DFT results

| compound | case | functional | remark | result |
|---|---|---|---|---|
| O_As at the Al0.5Ga0.5As/GaAs(001) interface | impurity sheet density 1.56×10¹⁴ cm⁻² | hybrid DFT (HSE06) | - | E(As site, bulk GaAs) − E(main interface site) 1.07 eV; E(As site, 2nd Al0.5Ga0.5As atomic layer) − E(main interface site) 0.00 eV; E(As site, bulk Al0.5Ga0.5As) − E(main interface site) 0.01 eV |
| Si substituting for Ge at the TiGe2(010)/Ge(001) interface | impurity sheet density 1.24×10¹⁴ cm⁻² | DFT (r2SCAN) | the contact is strongly strained; an idealized interface; this method failed its lab check | site energy w.r.t. the main interface site (substitutional, bulk-like Ge) 0.07 eV; ΔE (substituting for Ge in Ge atomic layer 7, with respect to the main interfacial site) 0.06 eV; E(Ge site, 3rd atomic layer of Ge) − E(main interface site) 0.02 eV; energy for Ge-site substitution in the second atomic layer of Ge with respect to the main interfacial site 0.06 eV; site energy w.r.t. the main interface site (substitutional, 1st Ge atomic layer) 0.08 eV; E(Ge site, 2nd TiGe2 atomic layer) − E(main interface site) 0.00 eV |
| substitutional Bi on the Ge site at the GaAs/Ge(110) interface | impurity sheet density 1.46×10¹⁴ cm⁻² | hybrid DFT (HSE06) | - | site energy w.r.t. the main interface site (substitutional, bulk-like Ge) 0.02 eV; energy for Ge-site substitution in the second atomic layer of Ge with respect to the main interfacial site 0.02 eV; site energy w.r.t. the main interface site (substitutional, 1st Ge atomic layer) 0.00 eV |
| Ti in place of Ni at the interface of NiSi(100) on Si(111) | 1.3×10¹⁴ per cm² | hybrid DFT (HSE06) | another sort of site lies lower; the contact is strongly strained; an idealized interface; the same calculation in r2SCAN failed its lab check | interface Si-site substitution energy relative to the main interface site -0.21 eV; energy difference ΔE when replacing Ni in the fourth NiSi atomic layer, measured from the main interface site -0.01 eV; E(Ni site, bulk NiSi) − E(main interface site) 0.61 eV |